When trigonal Al₄N₃P (space group P3m1, No. 156) is calculated with DFT (LDA) (remark: doubtful), the density of states within about 0.4 eV of the Fermi level is 0.348 states/eV per atom. We ran r²SCAN+D3(BJ) on β-InSe (space group P63/mmc) and found that its lattice constant a is 4.021 Å, its lattice constant c is 16.95 Å, its density is 5.422 g/cm³ and its mean distance to the nearest neighbour is 2.644 Å. Experimentally, it has a = 4, c = 16.62 Å (β, exfoliated flakes, X-ray diffraction) and a density of 5.55 g/cm³ (hexagonal).